Compound & Space group & Case & Theory & Nearest-neighbour Cr–As distance, charge state +1 [Å] & Cr dopant offset from the lattice site at q = +1 [Å] & Nearest-neighbour Cr–As distance, charge state 0 [Å] & Cr dopant offset from the lattice site at q = 0 [Å] & Nearest-neighbour Cr–As distance, charge state -1 [Å] & Cr dopant offset from the lattice site at q = -1 [Å] \\
\hline
Al$_{2}$SbAs & P$\bar{4}$m2 & Cr atom occupying an Al lattice site ($\mathrm{Cr_{Al}}$), alloy with ordered site occupancies & r2SCAN+rVV10 & 2.45 & 0.18 & 2.47 & 0.27 & 2.52 & 0.16 \\